Simulation summary

KGeSe3 [P-1]
functional: HSE06
calculated lowest direct bandgap: 2.33 eV
calculated electronic band gap Eg with SOC included: 2.14 eV